{"compound": "AlAuMg", "space_group": "Cmcm", "method": "HSE06 hybrid DFT", "DOS within ~0.2 eV of EF [states/eV per atom]": 0.259}
{"compound": "MoWSn₂Se₈", "space_group": "P3m1", "system": "lattice parameters set to Sn₂WMoS₈ values", "method": "HSE06 hybrid DFT", "calculated VBM–CBM gap [eV]": 0.0}